With PBE0-D3(BJ)/SMD//B3LYP-D4 with no outer waters, we obtain for the aqueous conversion of [Cu(H2O)4]⁺ (tetrahedral, singlet) to [Cu(H2O)2]⁺ (linear, singlet) (balanced by liquid water) (remark: not checked against measurements) a standard Gibbs energy change at 25 °C of -2.3 kJ/mol.
Calculations on the reaction O-H* + MoOCl4 → O-MoOCl3* + HCl at a full inhibitor layer of bis(dimethylamino)dimethylsilane (bound by SiMe2(NMe2)2 + H* → SiC4H12N* + C2H7N; 2.1 per nm²), less one molecule per cell, on amorphous SiO$_{2}$ film surface with an areal OH density of 4.1/nm² (lateral cell area: 1.45 nm²) with r2SCAN+rVV10 (remark: one patch of a glass that a learned potential made; the reference layer relaxed to a lower form; the slab has a lower form) yield a reacting H-Cl distance at the transition state of 1.47 Å, a reacting Mo-O distance at the transition state of 2.10 Å, a reacting O-H distance at the transition state of 1.33 Å and a reacting Mo-Cl distance at the transition state of 2.89 Å.
With r2SCAN with semicore states, we obtain for an O atom (bonded to 1 In, 1 Ga and 1 Zn at 1.86 to 2.06 Å) in InGaZnO$_{4}$ (amorphous, quench rate = 270 K/ps) (pristine structure from quench run 7) (remark: such values missed their lab check; a learned potential made the glass) a quadrupole coupling C_Q of ¹⁷O of 3.46 MHz.
Calculations on the reaction CHNH* → CH* + NH* on Co/Si-terminated CoSi2(110) with harmonic transition-state theory on optB88-vdW//rev-vdW-DF2 (remark: the same calculation in rev-vdW-DF2 missed its lab check on barriers) yield a log10 of the forward rate constant in s⁻¹ (200 °C) of 2.6, a log10 of the forward rate constant in s⁻¹ (300 °C) of 4.4, a log10 of the forward rate constant in s⁻¹ (400 °C) of 5.6 and a log10 of the backward rate constant in s⁻¹ (300 °C, per site at unit coverages) of -0.5.
Calculations on gaseous RuH(dmbd)(OH)(CO)2 (dmbd: 2,3-dimethylbutadiene) with ωB97X-D3(BJ) (remark: a species has a lower, rearranged form) yield a dipole moment of 4.43 D.
Calculations on the gas-phase dissociative electron attachment e⁻ + ZnCl(dmp) → ZnCl⁻ + dmp (dmp: 3-dimethylaminopropyl) with r2SCAN-D4//ωB97X-D3(BJ) (remark: not checked against measurements) yield a thermochemical threshold energy at 0 K of 1.34 eV.
Calculations on t-phase ZrO$_{2}$ (P42/nmc) doped with 12.5% Ga (cation-site basis) and 6.25% F (anion-site basis) (stress-free, Zr$_{28}$Ga$_{4}$O$_{60}$F$_{4}$ SQS supercell, one configuration) with r2SCAN meta-GGA (remark: the same calculation in r2SCAN+rVV10 missed its lab check; the tetragonal cell is distorted, and is tetragonal only on average) yield a mean static permittivity (at fixed strain) of 33.3, a lowest principal static permittivity (at fixed strain) of 18.3, a middle principal static permittivity (at fixed strain) of 40.3 and a highest principal static permittivity (at fixed strain) of 41.4.
Calculations on interstitial C in ScSi (space group Cmcm) with r2SCAN meta-GGA (remark: not checked against measurements) yield a formation energy relative to that of C's most stable site (extreme Sc-rich limit, where a native defect costs no energy) of 1.40 eV, a formation energy relative to that of C's most stable site (extreme Si-rich limit, where a native defect costs no energy) of 0.00 eV and a formation energy relative to that of C's most stable site (chemical potentials midway between their two extremes) of 0.00 eV.
Calculations on tetragonal (P42/nmc) HfO2 with Si on 3.12% of the cation sites and uncompensated vacancies on 3.12% of the O sites (stress-free, one quasi-random Hf31SiO62 cell) with DFT-LDA (remark: not checked against measurements) yield a shortest edge of the pseudocubic cell of 4.994 Å, a middle edge of the pseudocubic cell of 4.995 Å and a longest edge of the pseudocubic cell of 5.066 Å.
Calculations on S at the Σ9 (111)/($\bar{1}$$\bar{1}$5) asymmetric [1$\bar{1}$0] tilt boundary of an fcc Cu bicrystal (solute on the Cu site 1.6 Å away from the interface plane, boundary area of 1.00 nm² per solute atom) with r2SCAN meta-GGA (remark: this method missed its lab check) yield a segregation energy from a substitutional site in bulk Cu (negative if bound) of -0.42 eV.
With r2SCAN meta-GGA, we obtain for arsenic substituting for silicon at the (211) twin boundary in C11b MoSi$_{2}$ (areal solute density 1/0.85 nm⁻²) (remark: not checked against measurements) a segregation energy from a substitutional site in bulk MoSi2 (negative if bound) (most stable site) of -0.49 eV.
Calculations on interstitial W in monoclinic HfO2 (space group P21/c) (charge -3, spin 1/2, about C1 symmetry, nucleus: O with 3 Hf at 2.05 to 2.09 Å, 3.0 Å from the atom with the most spin) with DD-PBE0 on HSE06 geometries (remark: this charge is never the stable one) yield an isotropic ¹⁷O hyperfine coupling a of -39.4 MHz, an axial ¹⁷O hyperfine coupling b (A∥ = a + 2b) of -8.14 MHz, a quadrupole coupling eQVzz/h of ¹⁷O of 0.93 MHz and a net spin on the atom (in its Voronoi cell) of 0.089 electrons.
With r2SCAN ΔSCF on HSE06 geometries, we obtain for a Hf atom (bonded to 7 O at 2.02 to 2.28 Å; 6.4 Å into the orthorhombic Hf0.5Zr0.5O2 from the interface) in a stack of orthorhombic Hf0.5Zr0.5O2(100) on amorphous Al2O3 (remark: atoms' shifts narrowly missed their lab check; one small model of the interface; the alloy is an ordered stand-in; the frozen core made Hf's shifts 21% too large in test molecules) a core-level Hf 4f binding-energy shift (relative to the mean line inside the orthorhombic Hf0.5Zr0.5O2) of -0.06 eV.
Calculations on the reaction Ni(CH3N(CH3)CH2C(CH3)O)(dmap)* → Ni(dmap)* + CH3N(CH3)CH2C(CH3)O* on Ni(111) (dmap: 1-dimethylamino-2-propoxide) with r2SCAN+rVV10//rev-vdW-DF2 (remark: the same calculation in rev-vdW-DF2 missed its lab check; no saddle was found on the path) yield an energy of the proposed path's top above the adsorbed reactant of 0.33 eV.
Calculations on a stack of MoS2, WS2 and MoS2 (bottom to top) in AbA BcB CaC stacking (sites lettered from the bottom, anions in capitals, strained to a common lattice) with rev-vdW-DF2 (remark: not checked against measurements) yield a spacing between the facing atomic planes of layers 1 and 2 (from the bottom) of 3.039 Å and a spacing between the facing atomic planes of layers 2 and 3 (from the bottom) of 3.033 Å.
Calculations on a 4-atom Ag cluster on Ag(111) (lowest flat-lying form) with r2SCAN+rVV10 yield a shortest Ag-Ag distance within the cluster of 2.80 Å, a shortest distance to a surface Ag atom of 2.76 Å, a net Bader charge on the cluster of 0.00 e, a net Hirshfeld spin moment on the cluster of 0.0 μB and an adhesion energy against the free cluster frozen in this shape (positive if bound) of 5.73 eV.
With HISS, we obtain for oxygen atom at a regular site near the amorphous HfO$_{2}$/amorphous InGaZnO$_{4}$ interface (4.0 Å into the amorphous InGaZnO4 from interface 1, total charge +1, reaction: O-H → H on another O, sought towards the channel's middle) (remark: one path at one site in one model; an end point may not be fully relaxed; may include a change elsewhere in the stack; not checked against measurements) a reverse barrier of 0.34 eV.
With LAK on r2SCAN geometries, we obtain for a Ga atom (neighbours O at 1.84, 1.89, 1.93, 2.03 and 2.07 Å; nearest metal Ga at 2.91 Å; 5.22 Å from the defect) at an O vacancy (charge +1; the missing O was bonded to 3 Ga; nearest metals Ga at 1.9 Å, Ga at 2.2 Å, Ga at 2.6 Å, Ga at 2.7 Å and Ga at 2.9 Å) in amorphous Ga2O3 (remark: not checked against measurements; a learned potential made the glass; the isotropic part lacks core polarization; this form is never the stable one in HSE06) an isotropic ⁶⁹Ga hyperfine coupling of 45.6 MHz, a principal ⁶⁹Ga hyperfine value (smallest in size) of 44.5 MHz, a principal ⁶⁹Ga hyperfine value (middle in size) of 44.7 MHz and a principal ⁶⁹Ga hyperfine value (largest in size) of 47.8 MHz.
Calculations on an O atom (bonded to 4 Zn; 3.27 Å from the defect) at an O vacancy (charge 0; the missing O was bonded to 4 Zn; nearest metals Zn at 1.4 Å, Zn at 1.9 Å, Zn at 1.9 Å, Ga at 3.3 Å and Zn at 3.5 Å) in amorphous Ga-Zn-O with Ga:Zn = 1:5 with r2SCAN meta-GGA (remark: such values missed their lab check; a learned potential made the glass) yield a quadrupole coupling C_Q of ¹⁷O of 2.30 MHz and a field-gradient asymmetry η of 0.60.
With PBE0-D3(BJ)//ωB97X-D3(BJ), we obtain for the gas-phase dissociative ionization e⁻ + SnMeI2 → SnI2⁺ (rearranged) + CH3 + 2 e⁻ (remark: not checked against measurements) a thermochemical threshold energy at 0 K of 9.75 eV.
With a collision-limit estimate on ωB97M(2)//PBE0-D3(BJ), we obtain for the gas-phase reaction Co(tfac)3 → Co(tfac)2 + tfac (tfac: trifluoroacetylacetonato) (remark: not checked against measurements; the functionals disagree widely) a log10 of an upper bound on the high-pressure rate constant in s⁻¹ (200 °C) of -6.0, a log10 of an upper bound on the high-pressure rate constant in s⁻¹ (300 °C) of -0.9 and a log10 of an upper bound on the high-pressure rate constant in s⁻¹ (400 °C) of 2.7.
Calculations on a free-standing (010) film of 6 cation layers cut from monoclinic (P21/c) ZrO2 (with 2 H2O taken up on each face per 27 Å² cell) with r2SCAN+rVV10 (remark: not checked against measurements; sensitive to the arrangement of H) yield a mean bond length in cation layer 1 (counted from the face with the higher vacuum level) of 2.145 Å, a mean bond length in cation layer 2 (counted from the face with the higher vacuum level) of 2.146 Å, a mean bond length in cation layer 3 (counted from the face with the higher vacuum level) of 2.144 Å, a mean bond length in cation layer 4 (counted from the face with the higher vacuum level) of 2.144 Å, a mean bond length in cation layer 5 (counted from the face with the higher vacuum level) of 2.145 Å and a mean bond length in cation layer 6 (counted from the face with the higher vacuum level) of 2.141 Å.
With r2SCAN+rVV10, we obtain for the reaction GaMe3 → C3H8Ga* + H* (by C-H scission; GaMe3 = trimethylgallium) on clean (110) surface of molybdenum (lateral cell area: 1.12 nm²) (remark: this method missed its lab check on barriers) a transition-state energy (relative to the separated reactants) of -1.50 eV.
Calculations on the gas-phase dissociative electron attachment e⁻ + Ti(C5Me5)(OMe)3 → Ti(OMe)3 + C5Me5⁻ with ωB97M-V//ωB97X-D3(BJ) (remark: not checked against measurements) yield a thermochemical threshold energy at 0 K of 1.59 eV.